Simulation summary

TiSi2 (Fddd), interstitial B, with a the shortest axis and c the longest by r²SCAN + defect scattering theory (remark: not checked against measurements) -> Tr(Δρ$_0$)/(3c) (c → 0) 5.89 μΩ cm per at.%, residual resistivity increase per at.% of defects along [100], dilute limit 4.81 μΩ cm per at.%, residual resistivity increase per at.% of defects along [010], dilute limit 5.61 μΩ cm per at.%, out-of-plane (c-axis) residual resistivity per at.%, dilute limit 7.24 μΩ cm per at.%
Ni2Si (Pnma), W on Ni's site, the 4c Ni site whose nearest neighbor is Si at 2.32 Å by RPBE + defect scattering theory (remark: not checked against measurements) -> Tr(Δρ$_0$)/(3c) (c → 0) 34.5 μΩ cm per at.%
cubic ruthenium aluminide (Pm$\bar{3}$m), P replacing Al by LAK + defect scattering theory (remark: not checked against measurements) -> residual resistivity increase per at.% of defects, dilute limit 2.02 μΩ cm per at.%
cubic ruthenium monosilicide (Pm$\bar{3}$m), Si interstitial by PBEsol + defect scattering theory (remark: not checked against measurements; may not be converged with the cell's size) -> residual resistivity increase per at.% of defects, dilute limit 17.1 μΩ cm per at.%
orthorhombic zirconium monosilicide (Cmcm), C interstitial by PBEsol + defect scattering theory (remark: not checked against measurements) -> Tr(Δρ$_0$)/(3c) (c → 0) 42.3 μΩ cm per at.%
TiSi (Pnma), Si vacancy by LAK + defect scattering theory (remark: not checked against measurements; only the initial slope, as a whole at.% may add far less) -> Tr(Δρ$_0$)/(3c) (c → 0) 138 μΩ cm per at.%
cubic cobalt disilicide (Fm$\bar{3}$m), Pt interstitial by RPBE + defect scattering theory (remark: not checked against measurements) -> residual resistivity increase per at.% of defects, dilute limit 6.81 μΩ cm per at.%
Cu2Al3 (P-3m1), interstitial N by PBEsol + defect scattering theory (remark: not checked against measurements) -> Tr(Δρ$_0$)/(3c) (c → 0) 22.3 μΩ cm per at.%
cubic iridium (Fm$\bar{3}$m), Pt at a substitutional site by RPBE + defect scattering theory (remark: spin-orbit coupling would change it) -> residual resistivity increase per at.% of defects, dilute limit 0.682 μΩ cm per at.%
cubic elemental silver (Fm$\bar{3}$m), O interstitial by PBEsol + defect scattering theory -> residual resistivity increase per at.% of defects, dilute limit 6.28 μΩ cm per at.%
cubic nickel disilicide (Fm$\bar{3}$m), F interstitial by PBEsol + defect scattering theory (remark: not checked against measurements; the real crystal may never be dilute in its defects; may not be converged with the cell's size) -> residual resistivity increase per at.% of defects, dilute limit 1.00 μΩ cm per at.%
cubic molybdenum (Im$\bar{3}$m), Al at a substitutional site by RPBE + defect scattering theory -> residual resistivity increase per at.% of defects, dilute limit 5.22 μΩ cm per at.%